First-principles data

[r²SCAN] PbGe2O6 (P-31m): crystallographic density Dx = 7.67 g/cm3, E_hull (compound itself excluded from the hull) = 5 meV atom⁻¹, cohesive energy per atom = 4.61 eV/atom
[r²SCAN] Sr2YAlO5 (P21/c): crystallographic density Dx = 4.65 g/cm3, E_hull (compound itself excluded from the hull) = 7 meV atom⁻¹
[r²SCAN] NaSrNi2Ti8N12 (C2/m): crystallographic density Dx = 4.95 g/cm3, E_hull (compound itself excluded from the hull) = 91 meV atom⁻¹, cohesive energy per atom = 5.85 eV/atom, density of states at the Fermi level = 0.16 per eV per atom
[r²SCAN+rVV10] SiSO4 (C2): crystallographic density Dx = 2.13 g/cm3, E_hull (compound itself excluded from the hull) = 44 meV atom⁻¹, cohesive energy per atom = 5.24 eV/atom
[r²SCAN+rVV10] Zn3O2S (P3): crystallographic density Dx = 5.10 g/cm3, E_hull (compound itself excluded from the hull) = 38 meV atom⁻¹
[r²SCAN] LaPaB8 (P42/mnm): crystallographic density Dx = 7.14 g/cm3, E_hull (compound itself excluded from the hull) = 40 meV atom⁻¹, cohesive energy per atom = 6.59 eV/atom, density of states at the Fermi level = 0.35 per eV per atom
[r²SCAN+rVV10] Hf(CO3)2 (P21/c): crystallographic density Dx = 4.50 g/cm3, E_hull (compound itself excluded from the hull) = 14 meV atom⁻¹, cohesive energy per atom = 6.55 eV/atom
[PBEsol] La3Ru7 (Pnma): crystallographic density Dx = 10.21 g/cm3, density of states at the Fermi level = 0.98 per eV per atom
[r²SCAN] LaNiSi (P-6m2): crystallographic density Dx = 6.07 g/cm3, E_hull (compound itself excluded from the hull) = 35 meV atom⁻¹, cohesive energy per atom = 5.14 eV/atom, density of states at the Fermi level = 0.73 per eV per atom
[r²SCAN+rVV10] Cu3Nb2N3S (P3m1): crystallographic density Dx = 6.30 g/cm3, E_hull (compound itself excluded from the hull) = 276 meV atom⁻¹, cohesive energy per atom = 5.30 eV/atom, density of states at the Fermi level = 0.29 per eV per atom
[r²SCAN+rVV10] Pt2GaSe5F (P-3m1): crystallographic density Dx = 7.44 g/cm3, E_hull (compound itself excluded from the hull) = 77 meV atom⁻¹, cohesive energy per atom = 4.08 eV/atom
[r²SCAN+rVV10] BiAuSc2O6 (Cmmm): crystallographic density Dx = 7.55 g/cm3, E_hull (compound itself excluded from the hull) = 4 meV atom⁻¹, cohesive energy per atom = 5.54 eV/atom
[r²SCAN] In2Sn3Si2 (I4/mmm): crystallographic density Dx = 6.07 g/cm3, E_hull (compound itself excluded from the hull) = 266 meV atom⁻¹, cohesive energy per atom = 3.15 eV/atom, density of states at the Fermi level = 0.44 per eV per atom
[r²SCAN] Al2O(P2O7) (C2/c): crystallographic density Dx = 2.78 g/cm3, E_hull (compound itself excluded from the hull) = 88 meV atom⁻¹, cohesive energy per atom = 5.83 eV/atom; vs measured: Al2O(P2O7) (trigonal, P3121): density = 2.56 g/cm³ (single crystal, 298 K)
[r²SCAN] Na2CaMoO4 (Pmn21): crystallographic density Dx = 3.54 g/cm3, E_hull (compound itself excluded from the hull) = 137 meV atom⁻¹, cohesive energy per atom = 4.83 eV/atom
[r²SCAN] TaFe2Rh (P4/mmm): crystallographic density Dx = 12.11 g/cm3, E_hull (compound itself excluded from the hull) = 46 meV atom⁻¹, cohesive energy per atom = 5.91 eV/atom, density of states at the Fermi level = 0.39 per eV per atom